crystal; space group; system; expt.; method; remark; result
BaCd2PAs; P4mm; on the lattice of BaCa2PAs; -; DFT-PBE; -; "⟨d_NN⟩ 2.921 angstrom; average distance from the Cd site to its 4 nearest neighbors 2.874 angstrom"
trigonal RuNiCuAl3; P3m1; -; -; TPSS; -; electronic density of states near the Fermi level (within about 0.2 eV) 0.508 states/eV per atom
BiInTe3; -; freestanding sheet; -; DFT (LDA); doubtful; electron affinity (EA) 4.75 eV
wurtzite GaP; P63mc; -; GaP (zincblende, F-43m): formation enthalpy = -102.5 kJ/mol, or -0.5312 eV/atom (300 K); MACE-MPA-0 (machine-learned potential); -; E_f -0.42 eV per atom
orthorhombic Ga2Al2SbPAs2; Aem2; -; -; WC; -; hole effective mass (harmonic mean over directions) 0.161 m0
rhombohedral Ga3AlN4; R-3m; with the lattice vectors of Sc3AlN4; Al0.25Ga0.75N (alloy, amorphous): optical gap = 4.1 eV (film, from transmission cutoff near 300 nm, UV-visible transmission); B3LYP+D3(BJ)-ATM; -; calculated band gap E_g 1.69 eV
rhombohedral K2TaNbO6; R3m; -; -; DFT-PBEsol; -; electron band mass 0.47 m0
monoclinic Ru2CoNi; P2/m; -; -; DFT-r2SCAN; -; total magnetic moment per atom 0.58 Bohr magnetons per atom